* TiTaCuAu intermetallic (space group P4mm), Au-197 Moessbauer spectrometry: r2SCAN meta-GGA Au Mössbauer ΔEQ -1.69 mm/s, EFG Vzz (Au) -15.9 ×10²¹ V/m², quadrupole asymmetry parameter for gold 0.00
* CuOsF6 (space group P-1), 189Os Mössbauer spectrum: r2SCAN meta-GGA Os Mössbauer quadrupole coupling constant e²qQ 11.57 mm/s, EFG Vzz (Os) 16.2 ×10²¹ V/m², quadrupole asymmetry parameter for osmium 0.11
* CuNiP2O7 (space group C2): r²SCAN+U rms displacement u_rms of Cu along [100] at T = 298 K 0.131 Å, b-axis RMS displacement of Cu at 298 K 0.066 Å, Cu c-axis RMS displacement at 298 K 0.136 Å, rms displacement u_rms of Ni along [100] at T = 298 K 0.106 Å, b-axis RMS displacement of Ni at 298 K 0.062 Å, Ni c-axis RMS displacement at 298 K 0.092 Å
* Ba2Au6Ge (space group P-3m1): r2SCAN meta-GGA EFG Vzz (Au) -12.6 ×10²¹ V/m², quadrupole asymmetry parameter for gold 0.82
* ordered ZnSe₀.₂S₀.₈ (space group P3m1), hole-type charge carriers: r²SCAN + SOC peak τ-scaled power factor σS²/τ at 300 K under the constraint abs(S) ≥ 100 μV K⁻¹ 1.5 ×10¹⁰ W/(m K² s), peak τ-scaled power factor σS²/τ at 600 K under the constraint abs(S) ≥ 100 μV K⁻¹ 7.6 ×10¹⁰ W/(m K² s)
* Ba4 O8 Rh1 Sb1 (space group Cmmm), Rhᵢ, at the chemical potential limit most favorable to the defect: r²SCAN with HSE06 band edges (remark: further charges may be stable) formation energy E_f of the defect with charge +2 for a Fermi level at the top of the valence band 2.32 eV, formation energy E_f of the defect with charge +1 for a Fermi level at the top of the valence band 3.06 eV
* Sr3Fe2O8 (space group R-3m): r²SCAN+U shifted to the HSE06 gap α_dir(589 nm) 13 per μm
* MnRu4Al3 (space group P4/mmm): r²SCAN + SOC magnetocrystalline anisotropy coefficient 0.077 MJ/m³, magnetocrystalline energy 0.051 meV per magnetic atom
* CaIrAl₂ intermetallic (space group Cmcm), Ir-193 Moessbauer spectrometry: r2SCAN meta-GGA Ir Mössbauer ΔEQ 2.50 mm/s, EFG Vzz (Ir) 16.1 ×10²¹ V/m², quadrupole asymmetry parameter for iridium 0.16
* ordered InAs₀.₇₅P₀.₂₅ (space group P-43m), Ni_In: r²SCAN+rVV10 with HSE06 band edges (remark: further charges may be stable) spectral width of the emission at T = 300 K (h⁺ capture, initial q = -1) 0.19 eV
* I-4 BPO4(100) on Fm-3m PbSe(100): r²SCAN+rVV10 with HSE06 band edges (remark: this method missed its lab check) conduction band offset Ec(BPO₄) − Ec(PbSe) 2.14 eV
* alpha-KHF₂ (space group I4/mcm), hole-type charge carriers: HSE06 + SOC (remark: The holes are so heavy that they may hop rather than move in bands, which the calculation assumes) Seebeck coefficient at 900 K and a carrier concentration of 1e+18 cm⁻³ 935 uV/K, Seebeck coefficient at 900 K and a carrier concentration of 1e+19 cm⁻³ 736 uV/K, Seebeck coefficient at 900 K and a carrier concentration of 1e+20 cm⁻³ 538 uV/K, Seebeck coefficient at 900 K and a carrier concentration of 1e+21 cm⁻³ 339 uV/K